DFT results

the gas-phase dissociative electron attachment e⁻ + Zn(NEt2) → Zn + NEt2⁻ by r2SCAN-D4//ωB97X-D3(BJ) (remark: not checked against measurements) => thermodynamic energy threshold E_thr at 0 K -0.09 eV
β-ZrF₄(100) with one additional formula unit of ZrF₄, reaction Zr(CH3)2* + 2 F* → ZrF2(CH3)2(g) at the added Zr atom (originally bonded to 6 F), 1.54 nm² cell by r2SCAN+rVV10 (remark: not checked against measurements) => energy change on desorption of the etch product 2.08 eV
WC-type tantalum nitride, Zr-for-Ta substitution by DFT-PBEsol (remark: a doubtful electronic state; not checked against measurements) => change in defect formation energy at -1.5% volumetric strain under hydrostatic deformation 94 meV, change in defect formation energy at +1.5% volumetric strain under hydrostatic deformation -95 meV, strain-induced change in formation energy, (001) biaxial strain of -2% 222 meV, strain-induced change in formation energy, (001) biaxial strain of +2% -230 meV, formation energy change ΔE_form (uniaxial stress ∥ [100], -1% strain) 42 meV, formation energy change ΔE_form (uniaxial stress ∥ [100], +1% strain) -38 meV
tantalum disilicide (space group P6₂22), F bound to the Si vacancy, F next to 1 Si and 1 Ta by DFT (r2SCAN) (remark: rough, from a coarse k-mesh) => V_rel 2.2 Å3